First-principles data

With MN15-L, we obtain for ClMgO (C2/m, monoclinic) (remark: doubtful) a mean electron effective mass of 0.71 electron masses. Calculations on Fe2Ni (C2/m, monoclinic) with PBEsol+DMFT yield a largest lasting moment of a d shell in the paramagnet of 2.003 μB and a largest instantaneous moment of a d shell of 2.457 μB. Calculations on As2BaMg2O8 (R-3, rhombohedral) (at a pressure of 6 GPa) with DFT (PBEsol) yield a lowest optical phonon at the zone centre (negative if imaginary) of 106.8 cm⁻¹, a mean electronic relative permittivity of 3.393, a long-wavelength refractive index (mean over directions) of 1.842 and a birefringence (extraordinary less ordinary index) of -0.025. Calculations on W4Ag (I4/m) with DFT (r2SCAN) yield a resistivity at 300 K of 37.8 μΩ cm.